- NiSe (#131): DFT-PBE calculated electronic band gap 0.0 eV